DFT results

Compound; Space group; Functional; Result
RaSi2S5; I-42d; r2SCAN; "elastic shear modulus 15 GPa; modulus of elasticity 38 GPa"
tetragonal WReAl2Ge2(111); P4mm, No. 99; LDA; E_surf 2.38 J/m²
orthorhombic Ti5Ge4(010); Pnma, No. 62; PBEsol; E_surf 1.80 J/m²
orthorhombic NaFe10Co12Bi2; Pmmm, No. 47; r2SCAN; "density 8.19 g/cm3; signed distance to the hull of all other phases (positive above) 38 meV atom⁻¹; cohesive energy 4.53 eV/atom; DOS at the Fermi level 0.32 per eV per atom"